Computed values

crystal, space group, system, functional, remark, principal ²⁷Al hyperfine coupling of smallest magnitude [MHz], intermediate-magnitude principal value of the ²⁷Al hyperfine tensor [MHz], aluminum-27 A-tensor principal value with the largest magnitude [MHz]
wurtzite AlN, P63mc, "Ru on Al's site, charge -2, spin 3/2, about C3v symmetry, nucleus: Al with 4 N at 1.87 to 1.91 Å, 5.26 Å from the atom with the most spin, mean of 6 alike", DFT-HSE06, the isotropic part lacks core polarization, 1.38, 1.43, 2.03
indium gallium zinc oxide, No. 10, "complex formed by substitutional Li on the Zn site and substitutional Al on the Zn site, Ga and Zn ordered in rows, charge +1, spin 1/2, about C1 symmetry, nucleus: Al with 5 O at 1.80 to 2.09 Å, part of the defect, 4.14 Å from the atom with the most spin", DFT-HSE06, the isotropic part lacks core polarization, -0.06, -0.80, -0.82